## amorphous Hf63Mg37 oxynitride with 50% N
r2SCAN+rVV10 results
remark: a learned potential made the glass
dens.: 7.913 g/cm3
elastic modulus: 147 GPa
mean coordination of the cations: 5.20
average bond distance: 2.107 Å
formation energy E_f: -2.43 eV/atom

## glassy Si-Al-O-N (cation ratio Si:Al = 66:34, N/(N+O) = 0.43)
r2SCAN with HSE06's shift results
remark: a learned potential made the glass
calculated E_Tauc: 5.04 eV
index of refraction (n) for 633 nm light: 1.763

## glassy TaTiBiOx (Ta:Ti:Bi = 50:37:13)
DFT-r2SCAN results
remark: a learned potential made the glass
static k value: 22.7

## non-crystalline Fe–Nb–P (71 at.% Fe, 12 at.% Nb and 17 at.% P)
DFT-r2SCAN results
remark: a learned potential made the glass
dens.: 7.382 g/cm3
average atomic coordination: 12.4
average bond distance: 2.619 Å
formation energy E_f: -0.114 eV/atom